Simulation summary

Formula  Space group  Case  Theory  Result
MgHg4S5  I-4  +1.5% uniaxial strain along [110]  r2SCAN  mean atomic volume 25.4 Å^3/atom
K6NI3  Fm-3m, #225  -  r²SCANh  theoretical smallest valence-to-conduction band gap at the same k-point 0.652 eV
CdSeMoO6  -  2D sheet, biaxially strained in plane by +1.5%  rSCAN  VBM depth below vacuum 8.91 eV
Ta3V2N5  Amm2, #38  -  optB88-vdW  density of electronic states g(E) within roughly 0.2 eV on either side of the Fermi level 0.102 states/eV per atom